DFT results

[PBEsol on r2SCAN geometries] an extra Ti atom in amorphous Ni50Ta50, relaxed from the largest voids, mean over sites (remark: the same calculation in r2SCAN missed its lab check; a learned potential made the glass; single hops understate the barrier to diffusion): energy barrier of the most facile single hop = 1.53 eV
[PBEsol on r2SCAN geometries] excess Sb atom in non-crystalline Ru₅₀Ta₅₀, inserted into the largest voids, then relaxed, average over sites (remark: the same calculation in r2SCAN missed its lab check; a learned potential made the glass; single hops understate the barrier to diffusion): energy barrier of the most facile single hop = 1.58 eV
[RPBE on r2SCAN geometries] excess Si atom in non-crystalline Ta₄N₅, inserted into the largest voids, then relaxed, average over sites (remark: the same calculation in r2SCAN missed its lab check; a learned potential made the glass; single hops understate the barrier to diffusion): energy barrier of the most facile single hop = 1.07 eV
[r2SCAN meta-GGA] excess K atom in non-crystalline Ru₄₆W₂₈N₂₆, inserted into the largest voids, then relaxed, average over sites (remark: this method missed its lab check; a learned potential made the glass; single hops understate the barrier to diffusion): energy barrier of the most facile single hop = 3.32 eV, solution energy at the saddle point of the lowest-barrier hop, relative to bulk K = 4.52 eV
[RPBE on r2SCAN geometries] excess Zn atom in non-crystalline Ru₃₇Ta₃₇N₂₆, inserted into the largest voids, then relaxed, average over sites (remark: the same calculation in r2SCAN missed its lab check; a learned potential made the glass; single hops understate the barrier to diffusion): energy barrier of the most facile single hop = 0.96 eV, solution energy at the saddle point of the lowest-barrier hop, relative to bulk Zn = 2.13 eV
[RPBE on r2SCAN geometries] excess Ta atom in non-crystalline Ru₈₀P₂₀, inserted into the largest voids, then relaxed, average over sites (remark: the same calculation in r2SCAN missed its lab check; a learned potential made the glass; other atoms move most in some hops; single hops understate the barrier to diffusion): energy barrier of the most facile single hop = 1.26 eV
[PBEsol on r2SCAN geometries] excess Bi atom in non-crystalline W₃₉Si₂₃N₃₈, inserted into the largest voids, then relaxed, average over sites (remark: the same calculation in r2SCAN missed its lab check; a learned potential made the glass; the glass settled further at some sites; single hops understate the barrier to diffusion): energy barrier of the most facile single hop = 1.74 eV
[r2SCAN meta-GGA] an extra Na atom in amorphous W39Si23N38, relaxed from the largest voids, mean over sites (remark: this method missed its lab check; a learned potential made the glass; the glass settled further at some sites; single hops understate the barrier to diffusion): energy barrier of the most facile single hop = 2.38 eV, solution energy at the saddle point of the lowest-barrier hop, relative to bulk Na = 1.99 eV
[RPBE on r2SCAN geometries] excess Pd atom in non-crystalline Ru₇₀Ta₃₀, inserted into the largest voids, then relaxed, average over sites (remark: the same calculation in r2SCAN missed its lab check; a learned potential made the glass; some hops end in hardly any well; single hops understate the barrier to diffusion): energy barrier of the most facile single hop = 1.69 eV
[PBEsol on r2SCAN geometries] an extra Bi atom in amorphous Ni60Nb40, relaxed from the largest voids, mean over sites (remark: the same calculation in r2SCAN missed its lab check; a learned potential made the glass; some hops end in hardly any well; single hops understate the barrier to diffusion): energy barrier of the most facile single hop = 1.56 eV
[PBEsol on r2SCAN geometries] excess P atom in non-crystalline Ta₇₅Si₂₅, inserted into the largest voids, then relaxed, average over sites (remark: the same calculation in r2SCAN missed its lab check; a learned potential made the glass; a lower path may be missing; other atoms move most in some hops; single hops understate the barrier to diffusion): energy barrier of the most facile single hop = 1.39 eV, solution energy at the saddle point of the lowest-barrier hop, relative to bulk P = 0.10 eV
[RPBE on r2SCAN geometries] excess Li atom in non-crystalline Ru₈₀P₂₀, inserted into the largest voids, then relaxed, average over sites (remark: the same calculation in r2SCAN missed its lab check; a learned potential made the glass; single hops understate the barrier to diffusion): energy barrier of the most facile single hop = 1.17 eV